Formula & Space group & System & Theory & Remark & Result \\
\hline
ScGeTe & P4/nmm & - & PET-OMat-S (machine-learned potential) & - & shear modulus (Hill average) 46.67 GPa; Young's modulus (Hill average) 112.5 GPa; elastic constant C11 127.8 GPa; elastic constant C12 45.33 GPa; elastic constant C13 33.70 GPa; elastic constant C33 99.12 GPa \\
Sc4NS(010) surface & C2/m & 10.0-Å-thick slab & DFT-PBEsol & - & surface energy 1.6 J/m² \\
RbAgInCl6(100) surface & C2 & 10.4-Å-thick slab & DFT (LDA) & doubtful: it includes the strain energy of another functional's geometry & surface energy 0.2 J/m² \\
In3Al2As2Sb3 & Cm & Hg substituting for Al (site 2 of 2), 1 in 6 & TPSS & doubtful: it includes the strain energy of another functional's geometry & substitution energy 0.7 eV \\